DFT results

r2SCAN+rVV10 run on amorphous La2Si2O7, reaction La-O + NH3 → La-NH2 + H-O of one molecule with one La-O bond, at one 2.68 Å bond picked as typical, with the attacked La bonded to 7 O, and the leaving O to 1 Si and 3 La at angles of 88°, 102° and 105° to the bond, at the transition state (remark: a learned potential made the glass; other bonds change too; a higher saddle may lie on the way) finished: Bader charge on the attacked La atom = 2.20 e, Bader charge on the leaving O atom = -1.50 e, partial charge (Bader) on the molecule's N = -1.39 e, transferred-H Bader charge = 0.61 e